| Crystal | Symmetry | System | Functional | Result |
|---|---|---|---|---|
| LaIrCu | #74 | - | r2SCAN+rVV10 | formation energy per atom -0.49 eV atom⁻¹ |
| HfAgPtZn | I-4m2 | - | r2SCAN+SOC | V/N 16.7 Å3/atom |
| Mg4AlSn | #123 | - | DFT (r2SCAN) | density 2.685 g/cc; average distance from each atom to its closest neighbor 2.881 Å; lattice parameter a 4.714 Å; c lattice constant 6.761 Å; mean distance between the aluminum site and the 8 closest atoms 2.872 Å |
| Ni2InSb | #187 | - | DFT-PBEsol | formation energy per atom -0.22 eV atom⁻¹ |
| TaMn3Ge2C2 | #156 | - | DFT (r2SCAN) | net magnetization 0.81 μB/atom |
| ZrMo2B2 | #139 | - | TM | electronic DOS in a window of about ±0.2 eV centered on the Fermi energy 0.339 states/eV per atom |
| Cd2Hg3S3Se2 | Imm2 | -2.4% biaxial strain in the (001) plane | Stillinger-Weber (force field) | frequency of the lowest Γ-point optical mode (negative values denote imaginary frequencies) 43.31 1/cm |
| ZrV3CN3 | #38 | - | hybrid DFT (HSE06) | electronic DOS in a window of about ±0.2 eV centered on the Fermi energy 0.244 states/eV per atom |